{"compound": "KGeNO", "space_group": "Pca2₁", "system": "(1 0 0) surface, 14.4 Å film", "method": "HSE", "conduction band minimum below the vacuum level [eV]": 1.8}
{"compound": "BaSr₂O₃", "space_group": "Immm", "system": "(1 0 0) surface, 7.4 Å film", "method": "r²SCAN", "conduction band minimum below the vacuum level [eV]": 0.9}
{"compound": "ordered InTe₀.₅Se₀.₅", "space_group": "Cm", "system": "sheet, 2 layers", "method": "r2SCAN+D3(BJ)", "remark": "doubtful", "conduction band minimum below the vacuum level [eV]": 4.0}
{"compound": "MgY2F8", "space_group": "C2/m", "system": "(001) surface, 8.6 Å film", "method": "WC", "conduction band minimum below the vacuum level [eV]": 0.9}
{"compound": "Nb₂Mo₃Se₁₀", "space_group": "Cm", "system": "sheet, 1 layer", "method": "rVV10", "conduction band minimum below the vacuum level [eV]": 5.4}
{"compound": "HfZrSnSe₆", "space_group": "R3", "system": "sheet, 2 layers", "method": "optB88-vdW", "conduction band minimum below the vacuum level [eV]": 5.9}
{"compound": "CsAlSe₂", "space_group": "Ama2", "system": "(1 1 0) surface, 11.0 Å film", "method": "r²SCAN", "remark": "doubtful: the cells may differ in a second way, such as a distortion that only some of them made, so their differences needn't come from the stated change", "conduction band minimum below the vacuum level [eV]": 2.5}
{"compound": "ordered Ga₀.₈Al₀.₂Sb", "space_group": "I4̄m2", "system": "(1 0 0) surface, 6.5 Å film", "method": "HSE", "conduction band minimum below the vacuum level [eV]": 4.5}
{"compound": "CaHOAt", "space_group": "C2/m", "system": "(0 1 0) surface, 6.2 Å film", "method": "TM", "conduction band minimum below the vacuum level [eV]": 2.2}
{"compound": "SrAuP", "space_group": "P63/mmc", "system": "(11-20) surface, 6.5 Å film", "method": "sX-LDA", "conduction band minimum below the vacuum level [eV]": 4.0}
{"compound": "AuBiTe", "space_group": "P213", "system": "(001) surface, 6.9 Å film", "method": "HSE12s", "conduction band minimum below the vacuum level [eV]": 4.3}
{"compound": "α-UO3", "space_group": "P-3m1", "system": "(10-10) surface, 19.5 Å film", "method": "r²SCAN", "conduction band minimum below the vacuum level [eV]": 5.7}